DFT results

Calculations on the hexagonal Mo-Ru-Ni compound Mo2Ru3Ni (11-20) surface in P-6m2 (8.2 Å thick film) with DFT-HSE06 yield a mean density of states in a window of roughly ±0.2 eV centred on EF of 0.517 states/eV per atom, a spin polarisation near the Fermi level of -0.71 % and a max. atomic spin moment ms of 1.114 μ_B.
With DFT-PBEsol, we obtain for a (010) film of Fe2Zr3Si4 (about 8 Å thick (on the ordered crystal's own axes), with Co for the outermost Fe) a mean density of states in a window of roughly ±0.2 eV centred on EF of 0.761 states/eV per atom, a spin polarisation near the Fermi level of -7.02 % and a max. atomic spin moment ms of 0.454 μ_B.
Calculations on the rhombohedral Pt-Ni compound Pt3Ni4 (11-20) surface in R3m (6.6 Å thick film) with WC yield a mean density of states in a window of roughly ±0.2 eV centred on EF of 1.829 states/eV per atom, a spin polarisation near the Fermi level of -60.03 % and a max. atomic spin moment ms of 0.936 μ_B.
With MS-PBEl, we obtain for a (101)-oriented slab of V-W-Ru compound V5W4Ru (~9 Å slab cut parallel to the {510} planes of the cubic parent structure) a mean density of states in a window of roughly ±0.2 eV centred on EF of 0.906 states/eV per atom.
Calculations on the (110) surface of Ba3LaO4 in Pmn21 (11.5 Å film) with DFT-r2SCAN yield a mean density of states in a window of roughly ±0.2 eV centred on EF of 0.372 states/eV per atom.
Calculations on the (010) surface of LaCo2Zn5 in Immm (7.2 Å film) with DFT (LDA) (remark: doubtful) yield a mean density of states in a window of roughly ±0.2 eV centred on EF of 0.609 states/eV per atom.
With DFT-PBEsol, we obtain for a (100) film of TaWO4 (about 8 Å thick ({001} on the underlying tetragonal axes)) a mean density of states in a window of roughly ±0.2 eV centred on EF of 0.375 states/eV per atom.
Calculations on the (100) surface of Ti2IrSi2 in P4/mbm (6.1 Å film) with DFT-PBEsol yield a mean density of states in a window of roughly ±0.2 eV centred on EF of 0.697 states/eV per atom.
Calculations on the cubic V (001) surface in Pm-3n (8.9 Å thick film) with DFT (LDA) yield a mean density of states in a window of roughly ±0.2 eV centred on EF of 1.586 states/eV per atom.
Calculations on the hexagonal Zr-Rh-Ni-Ga compound Zr3RhNi2Ga3 (10-10) surface in P-62m (12.0 Å thick film) with DFT-r2SCAN yield a mean density of states in a window of roughly ±0.2 eV centred on EF of 0.730 states/eV per atom.
With DFT-PBEsol, we obtain for a (0001)-oriented slab of Au-Cu-Sn compound AuCu2Sn4 (roughly 9 angstroms thick, using the ordered phase's crystallographic axes, outermost tin atoms replaced by bismuth) a mean density of states in a window of roughly ±0.2 eV centred on EF of 0.490 states/eV per atom.
Calculations on tetragonal La-Ir-Al compound LaIr2Al2 in P4/nmm with MS-B86bl yield a mean density of states in a window of roughly ±0.2 eV centred on EF of 0.462 states/eV per atom.
Calculations on the (10-10) surface of Mg2Ga in R32 (6.2 Å film) with HSE12 yield a mean density of states in a window of roughly ±0.2 eV centred on EF of 0.330 states/eV per atom.
With DFT-r2SCAN, we obtain for NdRhSi3 in I4mm a mean density of states in a window of roughly ±0.2 eV centred on EF of 0.394 states/eV per atom, a spin polarisation near the Fermi level of 24.03 % and a max. atomic spin moment ms of 2.804 μ_B.
Calculations on the tetragonal Zr-Zn-In compound Zr2ZnIn (100) surface in I4/mmm (6.5 Å thick film) with BEEF-vdW yield a mean density of states in a window of roughly ±0.2 eV centred on EF of 1.164 states/eV per atom.
With DFT-r2SCAN, we obtain for the tetragonal chromium silicide Cr3Si4 (110) surface in I4/mmm (8.5 Å thick film) a mean density of states in a window of roughly ±0.2 eV centred on EF of 0.437 states/eV per atom.
With r²SCAN+D3(BJ), we obtain for a two-dimensional structure of orthorhombic tantalum nickel telluride TaNi2Te2 in Pnma (number of layers: 2) a mean density of states in a window of roughly ±0.2 eV centred on EF of 0.474 states/eV per atom.
With rMS-RPBEl, we obtain for the (11-20) surface of BaPtAl2 in R3m (6.5 Å film) (remark: doubtful) a mean density of states in a window of roughly ±0.2 eV centred on EF of 0.781 states/eV per atom.
With DFT-PBEsol, we obtain for the orthorhombic Y-Zn-Al compound Y3Zn2Al3 (010) surface in Cmcm (10.5 Å thick film) a mean density of states in a window of roughly ±0.2 eV centred on EF of 0.578 states/eV per atom.
With DFT-r2SCAN, we obtain for the (100) surface of IrPt2B2 in C2/m (12.1 Å film) a mean density of states in a window of roughly ±0.2 eV centred on EF of 0.418 states/eV per atom.
With WC, we obtain for the cubic Ti-V-Mo-Pt compound TiVMoPt (110) surface in F-43m (8.7 Å thick film) a mean density of states in a window of roughly ±0.2 eV centred on EF of 0.983 states/eV per atom.
Calculations on the monoclinic iridium telluride IrTe5 (010) surface in C2/m (8.1 Å thick film) with r²SCAN+SOC yield a mean density of states in a window of roughly ±0.2 eV centred on EF of 0.579 states/eV per atom.
With BEEF-vdW, we obtain for the tetragonal Zr-Ni-Ag compound Zr4NiAg (101) surface in P4/mcc (6.2 Å thick film) a mean density of states in a window of roughly ±0.2 eV centred on EF of 1.282 states/eV per atom.
Calculations on a (101)-oriented slab of barium cobalt nitride BaCo2N2 (around 8 Å in thickness, indices relative to the ordered structure's axes) with BEEF-vdW yield a mean density of states in a window of roughly ±0.2 eV centred on EF of 0.503 states/eV per atom.